First-principles data

compound, case, functional, remark, "trap energy E_T − E_V for the +1/-1 transition, with respect to the a-ZrO2 valence band [eV]"
Al on Zr's site near the interface of amorphous ZrO2 on amorphous Al2O3, "2.7 Å into the amorphous ZrO2 from interface 1, at a site bonded to 8 O", TASK, one site in one model; includes a wider rearrangement of the stack; involves a charge at which the stack's own anions bond to each other; not converged with the cell's size; the same calculation in HSE06 missed its lab check, 0.62